Simulation summary

Co2Al2SiGe (Imma) was studied in MACE-MPA-0 (machine-learned potential), where its energy of formation equals -0.42 eV/atom.
Within r2SCAN, wurtzite BeTe is found to have an energy of formation of -0.46 eV/atom.
monoclinic Cu₂S₂SeSnTeZn (Cm) was studied in MACE-MPA-0 (machine-learned potential), where its energy of formation equals -0.37 eV/atom.
cubic Cl₆Cs₂S (Fm3̄m) was studied in WC, where its energy of formation equals -1.13 eV/atom.
Within SG4, Pb3Hg3Se5Te (P3m1) is found to have an energy of formation of -0.18 eV/atom.
hexagonal MgZr₃ (P6₃/mmc) was studied in r2SCAN+SOC, where its energy of formation equals 0.05 eV/atom.
tetragonal ordered FeCo₂Al₀.₅Ga₀.₅C (I4/mmm) was studied in MACE-MPA-0 (machine-learned potential), where its energy of formation equals -0.18 eV/atom.
orthorhombic ordered Cd₀.₈Zn₀.₂Te (Imm2) was studied in r2SCAN+D4 (remark: doubtful: it includes the strain energy of another functional's geometry), where its energy of formation equals -0.54 eV/atom.
MgPtPd2 (P4/mmm) was studied in PET-OMAD-S (machine-learned potential), where its energy of formation equals -0.51 eV/atom.
rhombohedral B₄Ni (R3̄m) was studied in PBEsol, where its energy of formation equals -0.06 eV/atom.
Within r2SCAN, rhombohedral Al₄As₄CdTe (R3m) is found to have an energy of formation of -0.56 eV/atom.
Within WC, orthorhombic CrNbTa (Imma) (remark: doubtful: it includes the strain energy of another functional's geometry) is found to have an energy of formation of 0.08 eV/atom.
Nb3Si2 (P4/mbm) was studied in rMS-RPBEl, where its energy of formation equals -0.65 eV/atom.
monoclinic Lu₂O₅Zr (C2/c) was studied in SevenNet-l3i5 (machine-learned potential), where its energy of formation equals -3.53 eV/atom.
Within r2SCAN-L, ZnRhCuSi (F-43m) is found to have an energy of formation of -0.08 eV/atom.
tetragonal O₂Pb₃Y₆ (I4/mmm) was studied in r2SCAN, where its energy of formation equals -1.64 eV/atom.
orthorhombic Cd₂O₃Sr (Cmmm) was studied in PBEsol, where its energy of formation equals -1.45 eV/atom.
Within r2SCAN+rVV10, monoclinic Se₄WZn (C2/c) is found to have an energy of formation of -0.26 eV/atom.
Within PBEsol, rhombohedral C₃NbTaTi₂ (R3m) is found to have an energy of formation of -0.74 eV/atom.
Within PET-OMat-S (machine-learned potential), trigonal Al₂InNP₂ (P3m1) is found to have an energy of formation of -0.46 eV/atom.
Within LDA, HgZn4SSe4 (R3m) (remark: doubtful: it includes the strain energy of another functional's geometry) is found to have an energy of formation of -0.56 eV/atom.
Within PET-MAD-S 1.6 (machine-learned potential), orthorhombic BaMgSr (Imma) is found to have an energy of formation of 0.01 eV/atom.
Within r2SCAN, orthorhombic Ga₃Ir₃LiMg₂Ni₃ (Imm2) is found to have an energy of formation of -0.41 eV/atom.
trigonal Hf₂S₃Se₃Zr (P3m1) was studied in HSE06+D3(BJ), where its energy of formation equals -1.70 eV/atom.
Within rev-vdW-DF2, tetragonal MoPdZr₂ (P4/mmm) is found to have an energy of formation of -0.42 eV/atom.
monoclinic AgBiO₂ (P2₁/m) was studied in PBEsol, where its energy of formation equals -0.80 eV/atom.
Within PBEsol, orthorhombic ordered K₀.₅Na₀.₅AuTe (Amm2) (remark: doubtful: it relaxed to a cell whose proportions differ from the given one's by over 8%) is found to have an energy of formation of -0.49 eV/atom.
Within r2SCAN, orthorhombic Cd₂Se₃Zn (I2₁2₁2₁) is found to have an energy of formation of -0.66 eV/atom.
Within LAK, orthorhombic ordered MoAs₀.₅P₀.₅ (Imm2) is found to have an energy of formation of -0.37 eV/atom.
Within LDA, rhombohedral Ni₃SiZn₂ (R3̄m) is found to have an energy of formation of -0.35 eV/atom.
orthorhombic Ag₄TiY (Cmmm) was studied in SCAN, where its energy of formation equals -0.17 eV/atom.
hexagonal Rh₃W (P6₃/mmc) was studied in MACE-MPA-0 (machine-learned potential), where its energy of formation equals -0.27 eV/atom.